{"formula": "lithium niobate-type magnesium titanate", "case": "(10-10) biaxial strain, ε = -1%", "measured": "unstrained MgTiO3 (geikielite (hexagonal), R-3): refractive index 2.19 (mean index)", "xc": "PBEsol", "lowest optical phonon at the zone centre (negative if imaginary) [cm⁻¹]": 242.5, "mean electronic relative permittivity": 5.183, "long-wavelength refractive index (mean over directions)": 2.276}
{"formula": "Pb4SnSe5", "sg": "C2/m", "xc": "PBEsol", "lowest optical phonon at the zone centre (negative if imaginary) [cm⁻¹]": 41.59}
{"formula": "Ga7InSe6S2", "sg": "P3m1", "case": "uniaxially strained by -2% along [11-20]", "xc": "r2SCAN+D3(BJ)", "lowest optical phonon at the zone centre (negative if imaginary) [cm⁻¹]": 11.72}
{"formula": "GaIn4As3Sb2", "sg": "R3m", "xc": "r²SCAN", "lowest optical phonon at the zone centre (negative if imaginary) [cm⁻¹]": 27.83}